1. PtNb2Te6 in C2/m, sheet, 1 layer: HSE06 calculated energy band gap 0.00 eV
2. IrNiSr₃O₆ in R3̄c, No. 167, neutral interstitial iridium, 44-atom cell: r2SCAN+rVV10 total magnetic moment per cell 11 μ_B, largest atomic spin magnetic moment 1.646 μ_B
3. Mo2Ge3 in C2/m, (100) surface, 11.1 Å film: r²SCAN surface energy 1.20 J m⁻²
4. TeO₃ in C2/m, No. 12, free-standing 2D crystal, 2 layers: rVV10 electron affinity (EA) 7.23 eV
5. RuNbGe in P6̄m2, No. 187: HSE06 near-Fermi-level density of states (DOS, window half-width ≈ 0.4 eV) 0.383 states/eV per atom
6. ilmenite NiTiO3 in R-3, Cu substituting for Ni, 12.5% Cu: HSE06 (remark: not the ground state) largest atomic spin magnetic moment 1.713 μ_B
7. NiNa₂O₃ in C2/m, No. 12: HSE06 average distance d_avg from Ni to the 6 nearest atoms 1.908 Å
8. CoCu2 in P-6m2, (11-20) surface, 3.7 Å film: PBEsol near-Fermi-level density of states (DOS, window half-width ≈ 0.2 eV) 0.759 states/eV per atom, largest atomic spin magnetic moment 1.912 μ_B
9. Al₅N₄P in I4̄m2, No. 119, neutral phosphorus vacancy, 50-atom cell, from the pure elements: HSE06 (remark: doubtful: it includes the strain energy of another functional's geometry) formation energy -0.34 eV
10. Pd₃Mg₂Sb in P3̄m1, No. 164, neutral palladium on the magnesium site (site 1 of 3), 36-atom cell: r²SCAN near-Fermi-level density of states (DOS, window half-width ≈ 0.4 eV) 0.360 states/eV per atom
11. Zn₄TaZr₅ in P4/mmm, No. 123, (110) facet, 4.7 Å film: r2SCAN+D3(BJ) (remark: doubtful) near-Fermi-level density of states (DOS, window half-width ≈ 0.2 eV) 1.200 states/eV per atom
12. Fe₂Ge in I4/mmm, No. 139, (001) facet, 11.6 Å film: r2SCAN+rVV10 near-Fermi-level density of states (DOS, window half-width ≈ 0.2 eV) 0.709 states/eV per atom, electron spin polarization in an energy window around EF -45.98 %, largest atomic spin magnetic moment 2.753 μ_B
13. AgMgSr, (100) surface slab, about 8 Å thick (on the ordered crystal's own axes), with Au for the outermost Ag: PBEsol avg. NN distance rNN 2.869 Å, geometric thickness (center to center of the outermost atoms) 7.458 Å, distance from a substituent to the closest unsubstituted atom of the slab 2.652 Å
14. Pd3Ag2S in P4132: r²SCAN cell volume per atom 16.1 A^3/atom
15. Bi₂RuZr₆ in P31m, No. 157, sodium on the zirconium site (14-fold site), 1 in 18: HSE06 near-Fermi-level density of states (DOS, window half-width ≈ 0.4 eV) 0.569 states/eV per atom
16. Rh₄YSi₂ in P4₂/mnm, No. 136, gallium on the silicon site, 1 in 8: LDA near-Fermi-level density of states (DOS, window half-width ≈ 0.4 eV) 0.690 states/eV per atom
17. Ni₂Pt₃Co in Cmmm, No. 65, (010) facet, 5.7 Å film: PBEsol+SOC net spin moment 0.74 μB/atom
18. In₂Hf₅, (100) surface slab, about 13 Å thick ({211} on the underlying cubic axes), with Zr for the outermost Hf: r²SCAN near-Fermi-level density of states (DOS, window half-width ≈ 0.2 eV) 1.044 states/eV per atom
19. HfZrCoSi2 in C2/m, (010) surface, 5.8 Å film: HSE06 near-Fermi-level density of states (DOS, window half-width ≈ 0.2 eV) 0.554 states/eV per atom
20. Sc2Cu2Al2InSn in Cmmm: MACE-MPA-0 (machine-learned potential) ΔH_mix relative to ScCuAlSn (Pmmm) and ScCuAlIn (Pmmm) -1.207 meV atom⁻¹
21. Mo₂V₃Nb₂ in R3̄m, No. 166: SevenNet-0 (machine-learned potential) compression modulus 197 GPa
22. ZnMo₂, (101̄0) surface slab, about 12 Å thick ({211} on the underlying cubic axes), with Nb for the outermost Mo: HSE06 near-Fermi-level density of states (DOS, window half-width ≈ 0.2 eV) 0.415 states/eV per atom, electron spin polarization in an energy window around EF 23.13 %, largest atomic spin magnetic moment 0.218 μ_B
23. tetragonal Nb₄N₃, zinc on the niobium site (5-fold site), 1 in 20: r²SCAN near-Fermi-level density of states (DOS, window half-width ≈ 0.4 eV) 0.380 states/eV per atom
24. VBaKF₆ in P3m1, No. 156: LDA calculated maximum gap around the Fermi energy 4.400 eV, calculated occupied-unoccupied gap 0.000 eV